{"compound": "tetragonal IrNi2MgB", "space_group": "P4/mmm", "method": "HSEsol", "lowest zone-center optical phonon frequency (negative if imaginary) [cm-1]": 113.0}
{"compound": "hexagonal V4InGeN2", "space_group": "P-6m2", "method": "PBEsol", "elastic stiffness coefficient c33 [GPa]": 301.2, "elastic stiffness coefficient c44 [GPa]": 118.9, "Poisson's ratio from the Hill-averaged bulk and shear moduli": 0.286, "polycrystalline longitudinal sound velocity [km s⁻¹]": 6.582, "aggregate shear-wave velocity V_S [km s⁻¹]": 3.604, "Debye temperature Θ_D from the average sound velocity [K]": 521.6}
{"compound": "orthorhombic Sc2C", "space_group": "Pnnm", "method": "optB86b-vdW", "V/N [Å³ per atom]": 16.7}
{"compound": "trigonal Sc2InY3N6", "space_group": "P-3m1", "method": "r2SCANh", "calculated min. direct gap [eV]": 2.134}
{"compound": "trigonal RbKZn2P2", "space_group": "P-3m1", "method": "PBEsol", "remark": "doubtful", "static relative permittivity": 12.0}
{"compound": "monoclinic CeZrPd2Sb2", "space_group": "C2/m", "system": "uniaxial [11-20] strain of +3%, laterally clamped", "method": "HSE06", "maximum atom-resolved spin moment [μ_B]": 0.996}
{"compound": "L12 VNi3", "space_group": "Pm-3m", "method": "r²SCAN", "DOS within ~0.2 eV of E_F [states/eV per atom]": 0.999, "mean Fermi speed [10⁵ m/s]": 1.874, "degree of spin polarisation around E_F [%]": 93.26, "maximum atom-resolved spin moment [μ_B]": 1.114}
{"compound": "monoclinic PNO2Br6", "space_group": "C2/m", "method": "LDA", "V/N [Å³ per atom]": 22.4}
{"compound": "monoclinic CdZn4Se4Te", "space_group": "Cm", "method": "r2SCANh+SOC", "calculated E_gap [eV]": 1.81}
{"compound": "orthorhombic Sr2CuAgF8", "space_group": "Fmmm", "method": "LDA", "maximum atom-resolved spin moment [μ_B]": 0.645}
{"compound": "Hf4Au4InGa3", "space_group": "P-43m", "method": "r²SCAN", "calculated E_gap [eV]": 0.65}
{"compound": "orthorhombic Ta2WMoAs4", "space_group": "Amm2", "method": "PET-OMat-S (machine-learned potential)", "lowest zone-center optical phonon frequency (negative if imaginary) [cm-1]": 81.01}
{"compound": "orthorhombic CoCu5", "space_group": "Cmmm", "method": "r2SCAN+rVV10", "DOS within ~0.2 eV of E_F [states/eV per atom]": 0.338, "degree of spin polarisation around E_F [%]": -19.19, "maximum atom-resolved spin moment [μ_B]": 1.828}
{"compound": "tetragonal HfSc3Ta4Ga4", "space_group": "I4mm", "method": "HSE06", "DOS within ~0.4 eV of E_F [states/eV per atom]": 0.462}
{"compound": "tetragonal Tl3BiTe4", "space_group": "I4/mmm", "method": "LDA", "DOS within ~0.2 eV of E_F [states/eV per atom]": 0.515}
{"compound": "RuPt2AgAl2", "space_group": "P-4m2", "method": "r²SCAN", "DOS within ~0.2 eV of E_F [states/eV per atom]": 0.627, "orientationally averaged unscreened plasma frequency [eV]": 3.157, "ab-plane unscreened plasma frequency [eV]": 3.546, "c-axis unscreened plasma energy [eV]": 2.179, "direction-averaged ρλ [10⁻¹⁶ Ω m²]": 18.99, "ρλ figure of merit for basal-plane transport [10⁻¹⁶ Ω m²]": 15.11}
{"compound": "Rb2Sc2F4Br3Cl", "space_group": "I4mm", "method": "r2SCAN+D3(BJ)", "V/N [Å³ per atom]": 24.5}
{"compound": "Cr3Al", "space_group": "Fm-3m", "method": "PBEsol", "remark": "doubtful", "net magnetization [Bohr magnetons per atom]": 0.70}
{"compound": "tetragonal Mg2Cd3S5", "space_group": "I-4m2", "method": "PBEsol", "Hill-averaged shear modulus G_H [GPa]": 17.73, "Young's modulus E in the Hill approximation [GPa]": 48.43, "elastic stiffness coefficient c11 [GPa]": 90.96, "elastic stiffness coefficient c12 [GPa]": 37.94, "elastic stiffness coefficient c13 [GPa]": 53.52}
{"compound": "rhombohedral Pb5Se4Te", "space_group": "R-3m", "method": "PBEsol", "V/N [Å³ per atom]": 29.3}
{"compound": "GaAlB2P4", "space_group": "Amm2", "method": "PBEsol+D3(BJ)", "remark": "without LO-TO splitting", "highest Γ-point phonon frequency [cm-1]": 683}
{"compound": "triclinic CuAgCdSnSSe3", "space_group": "P1", "method": "PBEsol", "heat of formation [eV/atom]": -0.34}
{"compound": "tetragonal Sr2MgBN3", "space_group": "P4/mmm", "method": "PET-OMAD-S (machine-learned potential)", "K_0 [GPa]": 80}
{"compound": "triclinic In3Ga3SeS2Te3", "space_group": "P1", "method": "rVV10", "remark": "doubtful: the gap is so narrow that the bands may be inverted", "effective mass of electrons [m_e]": 0.19}
{"compound": "trigonal TeP2O6F2", "space_group": "P-3", "method": "rVV10", "elastic stiffness coefficient c13 [GPa]": 16.29, "elastic stiffness coefficient c33 [GPa]": 28.68, "elastic stiffness coefficient c44 [GPa]": 14.88, "Poisson's ratio from the Hill-averaged bulk and shear moduli": 0.228}
{"compound": "monoclinic Ba10SbP7", "space_group": "C2", "method": "r²SCAN", "direction-averaged hole mass m_h (harmonic mean) [m_e]": 0.706, "max. Γ phonon freq. (computed cell) [cm-1]": 362.5, "mixing enthalpy with respect to Cmce Ba5P4 and Cmce Ba5Sb4 [meV/atom]": 18.43}
{"compound": "NbCoGa2", "space_group": "P4/mmm", "system": "on the lattice of VCoGa2", "method": "r²SCAN", "average distance from each atom to its closest neighbor [Å]": 2.484, "mean Nb-site bond distance (CN = 12) [Å]": 2.752}
{"compound": "orthorhombic W3Mo6MnCr2", "space_group": "Imm2", "method": "r²SCAN", "heat of formation [eV/atom]": 0.14}
{"compound": "cubic Mg2NiPd", "space_group": "Fm-3m", "method": "MS2", "V/N [Å³ per atom]": 14.6}
{"compound": "tetragonal Pb4MgTeSe4", "space_group": "I4/m", "method": "HSE06", "calculated min. direct gap [eV]": 1.570}
{"compound": "monoclinic Cd2Sn2AsP2Sb", "space_group": "C2", "method": "PBEsol", "Hill-averaged shear modulus G_H [GPa]": 24.07, "Young's modulus E in the Hill approximation [GPa]": 63.01, "max. Γ phonon freq. (computed cell) [cm-1]": 307.4, "mixing enthalpy with respect to C2 Cd2Sn2As3Sb and C2 Cd2Sn2P3Sb [meV/atom]": 5.363, "Poisson's ratio from the Hill-averaged bulk and shear moduli": 0.309, "polycrystalline longitudinal sound velocity [km s⁻¹]": 4.024}
{"compound": "rhombohedral Ba2Mg3In", "space_group": "R-3m", "system": "lattice parameters set to Ba2Mg3Al values", "method": "HISS", "calculated E_gap [eV]": 0.00}